DFT results

Crystal & Symmetry & Theory & Cell volume per atom [Å³ per atom] \\
\hline
Hf$_{2}$MoGa & P4/mmm, tetragonal & r2SCAN meta-GGA & 18 \\